First-principles data

formula; space group; system; functional; remark; result
In5NiY3 (10-10); P-62m; d_slab = 6.4 Å; HSEsol; doubtful: it includes the strain energy of another functional's geometry; surface energy 1.2 J/m2
Pd3Ni2; C2/c; (010) surface, 13.1 Å film; HSE; -; work function 4.5 eV
ZnBeSiGeAs4; I-4; -; GGA-PBEsol; -; computed band gap 0.6 eV
MnMoPtNi; Pmmm; -; PET-OMat-S (machine-learned potential); -; volume 13 Å³/atom
Zn13Au3; Amm2; Vac_Zn (q = 0) defect (site 3 of 7), gold-rich, 32 atoms/cell; r²SCAN; -; defect formation energy 0.1 eV
AuYCaSeTe2; Cmcm; Co_Au defect, 1 of 6 replaced; GGA-PBEsol; -; "net spin moment of the cell 2 μB; largest spin moment on one atom 1.533 μB"
tetratantalum hafnium pentacarbide; I4/m; S_C defect (next to 2 Hf and 4 Ta), 1 of 15 replaced; r²SCAN; -; substitution energy 1.4 eV
Zn3CuAu2Sc3; P31m; H_i (q = 0) defect, supercell size: 27 atoms, reference: pure elements; HSE; doubtful: it includes the strain energy of another functional's geometry; defect formation energy -0.1 eV
NiRhScY; F-43m; Rh_Y (q = 0) defect, 32-site supercell; r²SCAN; -; "mean outward shift of the defect site's first shell of neighbours -0.030 Å; largest shift of a host atom 0.256 Å"
B1 niobium monocarbide; -; Mg_Nb defect, 1 of 16 replaced; r²SCAN; -; density of states within about 0.4 eV of the Fermi level 0.348 states/eV per atom
Hf3Sn2S3Se7; P3m1; As substituting for S (site 2 of 3), 1 in 9; r2SCAN+D3(BJ); -; substitution energy 2.9 eV
Cu4Pt3; R3; -; GGA-PBEsol; -; energy of formation -0.1 eV/atom
In2Ga2TeS3; Fmm2; -; r²SCAN; -; volume 26 Å³/atom
NbTa3S8; R-3m; -; HSE06+D3(BJ); doubtful: it includes the strain energy of another functional's geometry; energy of mixing from TaS2 and NbS2 in the R-3m structure -2.179 meV/atom
InAg3Au; R3m; Pb_In defect, 1 of 7 replaced; MACE-MPA-0 (machine-learned potential); -; substitution energy 0.5 eV
Al2Mo3C; P4132; Zn_Al defect, 1 of 16 replaced; HSE; doubtful: the cells may differ in a second way, such as a distortion that only some of them made, so their differences needn't come from the stated change; substitution energy 0.0 eV